Calculated properties

Calculations on ordered Cd0.875Zn0.125Te [F-43m] with r2SCANh yield a volume of 34.2 Å^3/atom.